crystal & system & theory & remark & result \\
\hline
gaseous MoCp(NH2)2 & name: diamido(cyclopentadienyl)molybdenum & G0W0@ωB97X-D3(BJ)//ωB97X-D3(BJ) & not checked against measurements; a ground state's spin is unsure & BE of occupied level 7 (levels counted from the highest, degeneracies grouped) 9.1 eV; BE of occupied level 8 (levels counted from the highest, degeneracies grouped) 9.4 eV; BE of occupied level 9 (levels counted from the highest, degeneracies grouped) 9.6 eV; BE of occupied level 10 (levels counted from the highest, degeneracies grouped) 9.7 eV; BE of occupied level 11 (levels counted from the highest, degeneracies grouped) 10.1 eV; BE of occupied level 12 (levels counted from the highest, degeneracies grouped) 11.8 eV \\
gaseous WS & name: tungsten monosulfide & G0W0@ωB97X-D3(BJ)//ωB97X-D3(BJ) & not checked against measurements; a ground state's spin is unsure & BE of occupied level 7 (levels counted from the highest, degeneracies grouped) 20.9 eV \\
gaseous Cr(C2H4)(CO)4 & name: tetracarbonyl(ethylene)chromium & G0W0@ωB97X-D3(BJ)//ωB97X-D3(BJ) & not checked against measurements & BE of occupied level 7 (levels counted from the highest, degeneracies grouped) 13.9 eV; BE of occupied level 8 (levels counted from the highest, degeneracies grouped) 15.1 eV; BE of occupied level 9 (levels counted from the highest, degeneracies grouped) 15.2 eV; BE of occupied level 10 (levels counted from the highest, degeneracies grouped) 15.6 eV; BE of occupied level 11 (levels counted from the highest, degeneracies grouped) 15.9 eV; BE of occupied level 12 (levels counted from the highest, degeneracies grouped) 16.3 eV \\
gaseous AlMe(NHtBu) & name: (tert-butylamido)(methyl)aluminium & G0W0@ωB97X-D3(BJ)//ωB97X-D3(BJ) & not checked against measurements & BE of occupied level 7 (levels counted from the highest, degeneracies grouped) 12.9 eV; BE of occupied level 8 (levels counted from the highest, degeneracies grouped) 13.2 eV; BE of occupied level 9 (levels counted from the highest, degeneracies grouped) 13.8 eV; BE of occupied level 10 (levels counted from the highest, degeneracies grouped) 14.4 eV; BE of occupied level 11 (levels counted from the highest, degeneracies grouped) 15.3 eV; BE of occupied level 12 (levels counted from the highest, degeneracies grouped) 15.5 eV \\
gaseous SnCl2(OiPr) & name: dichloro(isopropoxo)tin & G0W0@ωB97X-D3(BJ)//ωB97X-D3(BJ) & not checked against measurements & BE of occupied level 7 (levels counted from the highest, degeneracies grouped) 12.2 eV; BE of occupied level 8 (levels counted from the highest, degeneracies grouped) 12.5 eV; BE of occupied level 9 (levels counted from the highest, degeneracies grouped) 12.9 eV; BE of occupied level 10 (levels counted from the highest, degeneracies grouped) 13.1 eV; BE of occupied level 11 (levels counted from the highest, degeneracies grouped) 13.3 eV; BE of occupied level 12 (levels counted from the highest, degeneracies grouped) 13.4 eV \\
gaseous Rh(PF3)4 & name: tetrakis(trifluorophosphine)rhodium & G0W0@ωB97X-D3(BJ)//ωB97X-D3(BJ) & not checked against measurements & BE of occupied level 7 (levels counted from the highest, degeneracies grouped) 13.3 eV; BE of occupied level 8 (levels counted from the highest, degeneracies grouped) 13.5 eV; BE of occupied level 9 (levels counted from the highest, degeneracies grouped) 14.1 eV; BE of occupied level 10 (levels counted from the highest, degeneracies grouped) 14.8 eV; BE of occupied level 11 (levels counted from the highest, degeneracies grouped) 16.1 eV; BE of occupied level 12 (levels counted from the highest, degeneracies grouped) 16.5 eV \\
gaseous CH2I & name: iodomethyl radical & G0W0@ωB97X-D3(BJ)//ωB97X-D3(BJ) & not checked against measurements & BE of occupied level 7 (levels counted from the highest, degeneracies grouped) 15.6 eV; BE of occupied level 8 (levels counted from the highest, degeneracies grouped) 16.0 eV; BE of occupied level 9 (levels counted from the highest, degeneracies grouped) 19.9 eV; BE of occupied level 10 (levels counted from the highest, degeneracies grouped) 20.5 eV; BE of occupied level 11 (levels counted from the highest, degeneracies grouped) 23.3 eV; BE of occupied level 12 (levels counted from the highest, degeneracies grouped) 23.9 eV \\
gaseous HfCl(NH2)3 & name: triamidochlorohafnium & G0W0@ωB97X-D3(BJ)//ωB97X-D3(BJ) & not checked against measurements & BE of occupied level 7 (levels counted from the highest, degeneracies grouped) 16.2 eV; BE of occupied level 8 (levels counted from the highest, degeneracies grouped) 23.7 eV; BE of occupied level 9 (levels counted from the highest, degeneracies grouped) 25.8 eV \\
gaseous CoF(OH) & name: fluoro(hydroxo)cobalt & G0W0@ωB97X-D3(BJ)//ωB97X-D3(BJ) & not checked against measurements & BE of occupied level 7 (levels counted from the highest, degeneracies grouped) 12.5 eV; BE of occupied level 8 (levels counted from the highest, degeneracies grouped) 13.4 eV; BE of occupied level 9 (levels counted from the highest, degeneracies grouped) 13.6 eV; BE of occupied level 10 (levels counted from the highest, degeneracies grouped) 13.9 eV; BE of occupied level 11 (levels counted from the highest, degeneracies grouped) 13.9 eV; BE of occupied level 12 (levels counted from the highest, degeneracies grouped) 14.8 eV \\
gaseous BH(OH) & name: hydrido(hydroxo)boron & G0W0@ωB97X-D3(BJ)//ωB97X-D3(BJ) & not checked against measurements & BE of occupied level 7 (levels counted from the highest, degeneracies grouped) 20.1 eV; BE of occupied level 8 (levels counted from the highest, degeneracies grouped) 33.0 eV \\
gaseous NbCl5(PMe3) & name: pentachloro(trimethylphosphine)niobium & G0W0@ωB97X-D3(BJ)//ωB97X-D3(BJ) & not checked against measurements & BE of occupied level 7 (levels counted from the highest, degeneracies grouped) 13.2 eV; BE of occupied level 8 (levels counted from the highest, degeneracies grouped) 13.4 eV; BE of occupied level 9 (levels counted from the highest, degeneracies grouped) 13.7 eV; BE of occupied level 10 (levels counted from the highest, degeneracies grouped) 13.7 eV; BE of occupied level 11 (levels counted from the highest, degeneracies grouped) 14.5 eV; BE of occupied level 12 (levels counted from the highest, degeneracies grouped) 15.0 eV \\
gaseous EtPO3H2 & name: ethylphosphonic acid & G0W0@ωB97X-D3(BJ)//ωB97X-D3(BJ) & - & BE of occupied level 7 (levels counted from the highest, degeneracies grouped) 13.8 eV; BE of occupied level 8 (levels counted from the highest, degeneracies grouped) 14.5 eV; BE of occupied level 9 (levels counted from the highest, degeneracies grouped) 15.4 eV; BE of occupied level 10 (levels counted from the highest, degeneracies grouped) 15.9 eV; BE of occupied level 11 (levels counted from the highest, degeneracies grouped) 16.2 eV; BE of occupied level 12 (levels counted from the highest, degeneracies grouped) 16.7 eV \\
gaseous PtF3 & name: platinum trifluoride & G0W0@ωB97X-D3(BJ)//ωB97X-D3(BJ) & not checked against measurements & BE of occupied level 7 (levels counted from the highest, degeneracies grouped) 14.5 eV; BE of occupied level 8 (levels counted from the highest, degeneracies grouped) 14.6 eV; BE of occupied level 9 (levels counted from the highest, degeneracies grouped) 15.5 eV; BE of occupied level 10 (levels counted from the highest, degeneracies grouped) 15.7 eV; BE of occupied level 11 (levels counted from the highest, degeneracies grouped) 15.8 eV; BE of occupied level 12 (levels counted from the highest, degeneracies grouped) 16.7 eV \\
gaseous Ir(C5Me5)(CO) & name: carbonyl(pentamethylcyclopentadienyl)iridium & G0W0@ωB97X-D3(BJ)//ωB97X-D3(BJ) & not checked against measurements; a ground state's spin is unsure & BE of occupied level 7 (levels counted from the highest, degeneracies grouped) 9.0 eV; BE of occupied level 8 (levels counted from the highest, degeneracies grouped) 9.0 eV; BE of occupied level 9 (levels counted from the highest, degeneracies grouped) 9.4 eV; BE of occupied level 10 (levels counted from the highest, degeneracies grouped) 9.7 eV; BE of occupied level 11 (levels counted from the highest, degeneracies grouped) 10.2 eV; BE of occupied level 12 (levels counted from the highest, degeneracies grouped) 12.0 eV \\
gaseous VI & name: vanadium monoiodide & G0W0@ωB97X-D3(BJ)//ωB97X-D3(BJ) & not checked against measurements & BE of occupied level 7 (levels counted from the highest, degeneracies grouped) 10.1 eV; BE of occupied level 8 (levels counted from the highest, degeneracies grouped) 19.6 eV \\
gaseous SnMeF2 & name: difluoro(methyl)tin & G0W0@ωB97X-D3(BJ)//ωB97X-D3(BJ) & not checked against measurements & BE of occupied level 7 (levels counted from the highest, degeneracies grouped) 14.8 eV; BE of occupied level 8 (levels counted from the highest, degeneracies grouped) 15.4 eV; BE of occupied level 9 (levels counted from the highest, degeneracies grouped) 15.5 eV; BE of occupied level 10 (levels counted from the highest, degeneracies grouped) 16.8 eV; BE of occupied level 11 (levels counted from the highest, degeneracies grouped) 17.2 eV; BE of occupied level 12 (levels counted from the highest, degeneracies grouped) 23.4 eV \\
gaseous SiH2I & name: iodosilyl radical & G0W0@ωB97X-D3(BJ)//ωB97X-D3(BJ) & not checked against measurements & BE of occupied level 7 (levels counted from the highest, degeneracies grouped) 13.2 eV; BE of occupied level 8 (levels counted from the highest, degeneracies grouped) 13.5 eV; BE of occupied level 9 (levels counted from the highest, degeneracies grouped) 17.1 eV; BE of occupied level 10 (levels counted from the highest, degeneracies grouped) 17.7 eV; BE of occupied level 11 (levels counted from the highest, degeneracies grouped) 21.7 eV \\
gaseous Ti(NMe2)3(O2CH) & name: tris(dimethylamido)(formato)titanium & G0W0@ωB97X-D3(BJ)//ωB97X-D3(BJ) & not checked against measurements & BE of occupied level 7 (levels counted from the highest, degeneracies grouped) 12.8 eV; BE of occupied level 8 (levels counted from the highest, degeneracies grouped) 13.2 eV; BE of occupied level 9 (levels counted from the highest, degeneracies grouped) 13.6 eV; BE of occupied level 10 (levels counted from the highest, degeneracies grouped) 13.9 eV; BE of occupied level 11 (levels counted from the highest, degeneracies grouped) 14.7 eV; BE of occupied level 12 (levels counted from the highest, degeneracies grouped) 15.1 eV \\
gaseous YH(tBu)2 & name: bis(tert-butyl)hydridoyttrium & G0W0@ωB97X-D3(BJ)//ωB97X-D3(BJ) & not checked against measurements & BE of occupied level 7 (levels counted from the highest, degeneracies grouped) 15.0 eV; BE of occupied level 8 (levels counted from the highest, degeneracies grouped) 15.4 eV; BE of occupied level 9 (levels counted from the highest, degeneracies grouped) 17.8 eV; BE of occupied level 10 (levels counted from the highest, degeneracies grouped) 22.1 eV; BE of occupied level 11 (levels counted from the highest, degeneracies grouped) 22.5 eV; BE of occupied level 12 (levels counted from the highest, degeneracies grouped) 24.9 eV \\
gaseous RuH(CO)2 & name: dicarbonylhydridoruthenium & G0W0@ωB97X-D3(BJ)//ωB97X-D3(BJ) & not checked against measurements & BE of occupied level 7 (levels counted from the highest, degeneracies grouped) 11.5 eV; BE of occupied level 8 (levels counted from the highest, degeneracies grouped) 14.1 eV; BE of occupied level 9 (levels counted from the highest, degeneracies grouped) 15.9 eV; BE of occupied level 10 (levels counted from the highest, degeneracies grouped) 16.2 eV; BE of occupied level 11 (levels counted from the highest, degeneracies grouped) 18.9 eV; BE of occupied level 12 (levels counted from the highest, degeneracies grouped) 19.0 eV \\
gaseous LaCl2(NCO) & name: dichloro(isocyanato)lanthanum & G0W0@ωB97X-D3(BJ)//ωB97X-D3(BJ) & not checked against measurements & BE of occupied level 7 (levels counted from the highest, degeneracies grouped) 15.5 eV; BE of occupied level 8 (levels counted from the highest, degeneracies grouped) 17.2 eV; BE of occupied level 9 (levels counted from the highest, degeneracies grouped) 23.5 eV; BE of occupied level 10 (levels counted from the highest, degeneracies grouped) 27.1 eV; BE of occupied level 11 (levels counted from the highest, degeneracies grouped) 27.5 eV; BE of occupied level 12 (levels counted from the highest, degeneracies grouped) 27.7 eV \\
gaseous CBr3 & name: tribromomethyl radical & G0W0@ωB97X-D3(BJ)//ωB97X-D3(BJ) & not checked against measurements & BE of occupied level 7 (levels counted from the highest, degeneracies grouped) 14.2 eV; BE of occupied level 8 (levels counted from the highest, degeneracies grouped) 15.1 eV; BE of occupied level 9 (levels counted from the highest, degeneracies grouped) 18.9 eV; BE of occupied level 10 (levels counted from the highest, degeneracies grouped) 19.6 eV; BE of occupied level 11 (levels counted from the highest, degeneracies grouped) 25.0 eV; BE of occupied level 12 (levels counted from the highest, degeneracies grouped) 27.4 eV \\
gaseous Ta(NEt)I3 & name: (ethylimido)triiodotantalum & G0W0@ωB97X-D3(BJ)//ωB97X-D3(BJ) & not checked against measurements & BE of occupied level 7 (levels counted from the highest, degeneracies grouped) 12.1 eV; BE of occupied level 8 (levels counted from the highest, degeneracies grouped) 13.5 eV; BE of occupied level 9 (levels counted from the highest, degeneracies grouped) 14.1 eV; BE of occupied level 10 (levels counted from the highest, degeneracies grouped) 15.5 eV; BE of occupied level 11 (levels counted from the highest, degeneracies grouped) 16.2 eV; BE of occupied level 12 (levels counted from the highest, degeneracies grouped) 19.8 eV \\
gaseous IrCp(CO)(NMe3) & name: carbonyl(cyclopentadienyl)(trimethylamine)iridium & G0W0@ωB97X-D3(BJ)//ωB97X-D3(BJ) & not checked against measurements & BE of occupied level 7 (levels counted from the highest, degeneracies grouped) 11.5 eV; BE of occupied level 8 (levels counted from the highest, degeneracies grouped) 13.0 eV; BE of occupied level 9 (levels counted from the highest, degeneracies grouped) 13.2 eV; BE of occupied level 10 (levels counted from the highest, degeneracies grouped) 13.6 eV; BE of occupied level 11 (levels counted from the highest, degeneracies grouped) 13.8 eV; BE of occupied level 12 (levels counted from the highest, degeneracies grouped) 13.9 eV \\
gaseous MoCl(NCMe) & name: (acetonitrile)chloromolybdenum & G0W0@ωB97X-D3(BJ)//ωB97X-D3(BJ) & not checked against measurements; a ground state's spin is unsure & BE of occupied level 7 (levels counted from the highest, degeneracies grouped) 10.8 eV; BE of occupied level 8 (levels counted from the highest, degeneracies grouped) 13.9 eV; BE of occupied level 9 (levels counted from the highest, degeneracies grouped) 16.2 eV; BE of occupied level 10 (levels counted from the highest, degeneracies grouped) 17.1 eV; BE of occupied level 11 (levels counted from the highest, degeneracies grouped) 18.6 eV; BE of occupied level 12 (levels counted from the highest, degeneracies grouped) 22.3 eV \\
gaseous [NbF5]2 & name: niobium pentafluoride dimer & G0W0@ωB97X-D3(BJ)//ωB97X-D3(BJ) & not checked against measurements & BE of occupied level 7 (levels counted from the highest, degeneracies grouped) 17.7 eV; BE of occupied level 8 (levels counted from the highest, degeneracies grouped) 18.2 eV; BE of occupied level 9 (levels counted from the highest, degeneracies grouped) 18.3 eV; BE of occupied level 10 (levels counted from the highest, degeneracies grouped) 18.8 eV; BE of occupied level 11 (levels counted from the highest, degeneracies grouped) 19.3 eV; BE of occupied level 12 (levels counted from the highest, degeneracies grouped) 36.1 eV \\
gaseous VEt3(OH) & name: triethyl(hydroxo)vanadium & G0W0@ωB97X-D3(BJ)//ωB97X-D3(BJ) & not checked against measurements & BE of occupied level 7 (levels counted from the highest, degeneracies grouped) 12.3 eV; BE of occupied level 8 (levels counted from the highest, degeneracies grouped) 12.4 eV; BE of occupied level 9 (levels counted from the highest, degeneracies grouped) 12.5 eV; BE of occupied level 10 (levels counted from the highest, degeneracies grouped) 12.8 eV; BE of occupied level 11 (levels counted from the highest, degeneracies grouped) 13.0 eV; BE of occupied level 12 (levels counted from the highest, degeneracies grouped) 13.1 eV \\
gaseous ReO2Cl3 & name: trichlorodioxorhenium & G0W0@ωB97X-D3(BJ)//ωB97X-D3(BJ) & not checked against measurements & BE of occupied level 7 (levels counted from the highest, degeneracies grouped) 13.6 eV; BE of occupied level 8 (levels counted from the highest, degeneracies grouped) 13.6 eV; BE of occupied level 9 (levels counted from the highest, degeneracies grouped) 13.9 eV; BE of occupied level 10 (levels counted from the highest, degeneracies grouped) 15.3 eV; BE of occupied level 11 (levels counted from the highest, degeneracies grouped) 15.9 eV; BE of occupied level 12 (levels counted from the highest, degeneracies grouped) 16.4 eV \\
gaseous Ru(vtms)(CO)4 & name: tetracarbonyl(vinyltrimethylsilane)ruthenium & G0W0@ωB97X-D3(BJ)//ωB97X-D3(BJ) & not checked against measurements & BE of occupied level 7 (levels counted from the highest, degeneracies grouped) 11.0 eV; BE of occupied level 8 (levels counted from the highest, degeneracies grouped) 13.6 eV; BE of occupied level 9 (levels counted from the highest, degeneracies grouped) 14.1 eV; BE of occupied level 10 (levels counted from the highest, degeneracies grouped) 14.2 eV; BE of occupied level 11 (levels counted from the highest, degeneracies grouped) 14.3 eV; BE of occupied level 12 (levels counted from the highest, degeneracies grouped) 14.5 eV \\
gaseous YF2 & name: yttrium difluoride & G0W0@ωB97X-D3(BJ)//ωB97X-D3(BJ) & not checked against measurements & BE of occupied level 7 (levels counted from the highest, degeneracies grouped) 33.9 eV; BE of occupied level 8 (levels counted from the highest, degeneracies grouped) 36.0 eV; BE of occupied level 9 (levels counted from the highest, degeneracies grouped) 36.5 eV \\
gaseous Ga(EtCp)Me & name: (ethylcyclopentadienyl)(methyl)gallium & G0W0@ωB97X-D3(BJ)//ωB97X-D3(BJ) & not checked against measurements & BE of occupied level 7 (levels counted from the highest, degeneracies grouped) 12.1 eV; BE of occupied level 8 (levels counted from the highest, degeneracies grouped) 12.3 eV; BE of occupied level 9 (levels counted from the highest, degeneracies grouped) 12.9 eV; BE of occupied level 10 (levels counted from the highest, degeneracies grouped) 13.2 eV; BE of occupied level 11 (levels counted from the highest, degeneracies grouped) 13.9 eV; BE of occupied level 12 (levels counted from the highest, degeneracies grouped) 14.1 eV \\
gaseous SiH(NiPr2) & name: (diisopropylamido)hydridosilicon & G0W0@ωB97X-D3(BJ)//ωB97X-D3(BJ) & - & BE of occupied level 7 (levels counted from the highest, degeneracies grouped) 13.2 eV; BE of occupied level 8 (levels counted from the highest, degeneracies grouped) 13.8 eV; BE of occupied level 9 (levels counted from the highest, degeneracies grouped) 14.4 eV; BE of occupied level 10 (levels counted from the highest, degeneracies grouped) 14.5 eV; BE of occupied level 11 (levels counted from the highest, degeneracies grouped) 15.0 eV; BE of occupied level 12 (levels counted from the highest, degeneracies grouped) 15.3 eV \\